We ran rVV10 on ordered BiSBr₀.₅I₀.₂₅Cl₀.₂₅ in Fmm2, No. 42 (remark: doubtful: it relaxed to a cell whose proportions differ from the given one's by over 8%) and found that its calculated bandgap is 1.2 eV.
When MgSrAu2Zn2 in P-3m1 is calculated with PET-OMat-S (machine-learned potential), the bulk modulus B_0 is 55 GPa.
When ordered FeAl₀.₅Ga₁.₅ in C2, No. 5 is calculated with DFT-r2SCAN, the magnetic moment is 0.6 μB per atom.
When HfTiN in P3m1, No. 156 is calculated with DFT-HSE06, the calculated bandgap is 0.0 eV.
We ran MACE-MPA-0 (machine-learned potential) on CrMnAl in I4mm, No. 107 (remark: without LO-TO splitting) and found that its top zone-centre optical mode is 320 cm^-1.
When RbAgTe in P6̄m2, No. 187 is calculated with DFT (LDA), the elastic stiffness constant C13 is 11.78 GPa, the elastic stiffness constant C33 is 33.98 GPa, the elastic stiffness constant C44 is 12.44 GPa, the ν (Hill average) is 0.273, the longitudinal sound velocity v_l (polycrystalline) is 3.162 km/s and the aggregate shear-wave velocity V_S is 1.767 km/s.
We ran DFT-PBEsol on SrLa2SnO6 in R-3 (-4.5% uniaxial strain along [11-20]) and found that its strain energy is 14.09 meV atom⁻¹ and its uniaxial stress σ (positive in tension) is -6.148 GPa.
When MgNbIrNi in F-43m is calculated with DFT-HSE06, the D(E) averaged from about 0.2 eV below to about 0.2 eV above E_F is 0.544 states/eV per atom and the average Fermi velocity is 4.557 10⁵ m/s.